Simulation summary

With r²SCAN, we obtain for triclinic Lu17Al15O48 [P-1] a modulus of elasticity in shear of 121 GPa and a Young's modulus E of 306 GPa. Calculations on KCu3Ni3Sc(P2O7)4 [P2] with r2SCAN+U yield a calculated density of 3.93 g/cm³ and a ΔE vs. competing phases of 41 meV atom⁻¹. Calculations on orthorhombic ordered Ga0.25Al0.75Sb [Pmn2_1] with r2SCAN+rVV10 yield an average volume per atom of 29.0 Å^3/atom. With r²SCAN, we obtain for the (001) surface of Be2Sn3Se3S3Br4 [P2/m] a surface energy per unit area of 0.01 J m-2. With r²SCAN, we obtain for orthorhombic LaCo [Cmcm] a largest atomic magnetic moment of 1.55 μ_B, a magnetisation μ0M of 0.00 T, a magnitude of the spin polarization at the Fermi level of 0.00 % and an energy change from FM to the most stable non-FM ordering of -61.8 meV per magnetic atom. Calculations on monoclinic SrCa2Ni3Ir3 [C2] with r²SCAN (remark: the magnetic order is undecided) yield a magnetic moment of 0.07 μB per atom. With r²SCAN, we obtain for monoclinic ordered K0.5Na1.5Al2Te3 [C2/m] an E_f of -0.83 eV atom⁻¹. With r²SCAN, we obtain for monoclinic Ir2Ga [P2/m] an E_f of -0.25 eV atom⁻¹.